Simulation summary

With ωB97X-D3(BJ), we obtain for the gas-phase ligand exchange BBr2CH3 + Al(CH3)3 → BBr(CH3)2 + Al(CH3)2Br an activation entropy at 298 K and 1 bar relative to the separated reactants on the singlet surface of -190.4 J/(mol K) and a ZPE contribution to ΔH‡ relative to the separated reactants on the singlet surface of 7.2 kJ mol⁻¹.
With r2SCAN+rVV10, we obtain for the etch step (*Si)(*SiF)2SiF + Cl2(g) → (*Si)(*SiF)SiClF + *SiClF (Cl2 breaking the Si-Si chain bond) on Si(110) surface with each topmost Si atom bonded to one F atom (1.25 nm² cell) an outward surface dipole change per cell from before to after the step, with any gas-phase product removed of 0.03 e Å.
With r2SCAN on HSE06 geometries, we obtain for the yttrium-fluorine pair (Y_Al–F_O) in alpha-Al₂O₃ [R3̄c] (charge 0, spin 1/2, about C1 symmetry, nucleus: O with 3 Al at 1.77 to 1.91 Å and 1 Y at 2.22 Å, 2.22 Å from the atom with the most spin) (remark: this charge is never the stable one) a nuclear quadrupole coupling constant of ¹⁷O of 2.62 MHz and a Voronoi spin population of the atom of 0.069 electrons.
With HSE06 at r2SCAN's lattice, we obtain for Li on Zn's site next to a vacancy of Zn in zinc-blende ZnSe [F-43m] (charge -1, Cs symmetry) a Li–Se separation averaged over 3 neighbours of the defect's lithium atom (64-site supercell, single-k-point sampling) of 2.461 Å.
With HSE, we obtain for the nitrogen-gallium pair (N_O–Ga_Mg) in B1 MgO (charge -1, spin 1/2, about C4v symmetry) (remark: this charge is never the stable one) a net spin magnetization summed over all Ga sites of 0.40 electrons, a net spin magnetization summed over all Mg sites of 0.10 electrons, a net spin magnetization summed over all N sites of 0.07 electrons and a net spin magnetization summed over all O sites of 0.43 electrons.
Calculations on the gas-phase ligand exchange SiBr4 + SiH(CH3)3 → SiHBr3 + SiBr(CH3)3 with ωB97X-D3(BJ) yield a length of the reacting Si–Br bond in the first reactant of 2.18 Å, a Si-Br Mayer BO (reacting bond, reactant 1) of 1.26, a q(Si) (Hirshfeld, reactant 1) of 0.25 e, a Si–H bond length (reacting bond, second reactant) of 1.49 Å, a BO_Mayer(Si–H) of the reacting bond in reactant 2 of 0.94 and a q(Si) (Hirshfeld, second reactant) of 0.36 e.
With HSE, we obtain for silicon on the carbon site near the interface of SiO₂ with the polar faces of 4H-SiC (model 3) (0.7 Å into the 4H-SiC from interface 1, the Si face, (0001), of 4H-SiC against SiO2, at a site bonded to 4 Si, Fermi level at the VBM of 4H-SiC, against Si and graphite) (remark: one site in one model; not checked against measurements) a ΔHf (q = +2) of 2.56 eV, a ΔHf (q = +1) of 2.64 eV and a ΔHf (q = 0) of 2.64 eV.
With r2SCAN ΔSCF on HSE06 geometries, we obtain for an O atom (bonded to 2 Si at 1.61 to 1.63 Å with an angle of 159°; 2.3 Å from the defect's centre; 0.1 Å into the Si0.75Ge0.25 from the Si0.75Ge0.25/SiO2 interface at the channel's lower face) at a Si dangling bond (backed by two Ge and one O) with added S (charge 0; spin moment 1 μB; 0.8 Å into the amorphous SiO2 from the Si0.75Ge0.25/SiO2 interface at the channel's lower face) in a stack of HfO₂/SiO₂ on strained Si₀.₇₅Ge₀.₂₅(001) lattice-matched in plane to Si (remark: atoms' shifts narrowly missed their lab check; one small model of the interface; the alloy is an ordered stand-in; the mean of any spin-split line; includes this model's interface dipole) an O 1s core-electron binding energy (CEBE) minus its mean inside the amorphous SiO₂ on the channel's top face without the defect of -1.79 eV.